compound; system; theory; remark; energy relative to the polar o-phase (Pca2_1) film [meV per formula unit]
germanium-doped ZrO2 in the polar Pca2_1 phase, Ge on 6.25% of cation sites; clamped to the polar phase's (001) plane at +1% biaxial strain, in its own lowest orientation, one quasi-random Zr30Ge2O64 cell; r2SCAN+rVV10; not checked against measurements; -4.2
antipolar Pbca phase of Hf0.5Zr0.5O2 with 6.25% Ti substitution on the cation sublattice; clamped to the polar phase's (001) plane at -3% biaxial strain, in its own lowest orientation, one quasi-random Hf15Zr15Ti2O64 cell; PBEsol; not checked against measurements; -81.5
ZrO2 + 6.25 at.% Gd (cation basis), orthorhombic Pbca, antipolar, with 1.56% of O sites empty to balance the dopant charge; clamped to the polar phase's (111) plane at -1% biaxial strain, in its own lowest orientation, one quasi-random Zr30Gd2O63 cell; HSE06 on r2SCAN+rVV10 geometries; not checked against measurements; 0.1
antipolar Pbca phase of HfO2 with 6.25% Ti substitution on the cation sublattice; clamped to the polar phase's (111) plane at +2% biaxial strain, in its own lowest orientation, one quasi-random Hf30Ti2O64 cell; HSE06 on r2SCAN+rVV10 geometries; not checked against measurements; 10.7